1. solid Cd(C12H28NP2Te2)2 (C12H28NP2Te2 has SMILES CC(C)P(=[Te])(N=P([Te-])(C(C)C)C(C)C)C(C)C), molecular crystal, space group P-1, 4 formula units per primitive cell: r2SCAN+rVV10//rev-vdW-DF2 (remark: the same calculation in rev-vdW-DF2 missed its lab check on differences between like compounds) static energy of sublimation ΔE_sub, phonons and molecular vibrations excluded 216.9 kJ mol⁻¹, sublimation enthalpy at 298 K, estimated as the static lattice energy magnitude minus 2RT 212.0 kJ mol⁻¹